DFT results

* InNaSeTe (I212121, #24): LDA (remark: doubtful: it includes the strain energy of another functional's geometry) E_form -0.6 eV per atom
* ScKSe2 (R-3m, #166): PBEsol E_form -1.6 eV per atom
* Zn6Au2AgHf3 (Immm, #71): PET-OMat-S (machine-learned potential) E_form -0.2 eV per atom
* AgPtZrMg (F-43m, #216): LDA E_form -0.6 eV per atom
* MnRuAuAl (F-43m): PBEsol E_form -0.2 eV per atom
* Zr2MgN (R-3m, #166): MS-PBEl (remark: doubtful: it includes the strain energy of another functional's geometry) E_form -0.9 eV per atom
* TaV2Mo5 (I4/mmm): r2SCAN+SOC E_form -0.1 eV per atom
* Ba3Sr3SSe3Te2 (Cm): PBEsol E_form -2.0 eV per atom
* Ga3RuMg2 (R-3m, #166): HSE06 (remark: doubtful: it includes the strain energy of another functional's geometry) E_form -0.4 eV per atom
* GaTa3B3 (Imm2, #44): GAM (remark: doubtful: it relaxed to a cell whose proportions differ from the given one's by over 8%) E_form -0.6 eV per atom
* Mn3Sc2HfGe3 (Amm2, #38): vdW-DF-cx (remark: doubtful: it includes the strain energy of another functional's geometry) E_form -0.5 eV per atom
* Zn4CuAg (P4/mmm, #123): LDA E_form 0.1 eV per atom
* TaNbN2 (P-6): PET-OMat-S (machine-learned potential) E_form -1.1 eV per atom
* MgCdZn2TeSe3 (Cm): r²SCAN E_form -0.9 eV per atom
* AgCoB (P4/nmm): HSE06 (remark: doubtful: it includes the strain energy of another functional's geometry) E_form 0.3 eV per atom
* Al3PtZr3Si2 (P-62m, #189): PBEsol E_form -0.8 eV per atom